Calculated properties

Within DFT-PBEsol, NbOI$_{2}$-type NbOClBr monolayer, Cl above / Br below (relaxed from a polar initial structure) (remark: not checked against measurements) is found to have a periodicity along the metal-oxygen chain axis of 3.866 Å, a lattice constant along the halogen-bridged axis of 6.815 Å, a thickness between the outermost atomic planes of 4.01 Å, a M–M bond alternation across the halogen bridges, long minus short of 0.886 Å, an in-plane P_2D of 134 pC/m and a vacuum-to-vacuum electrostatic potential step (top minus bottom) of -0.438 V.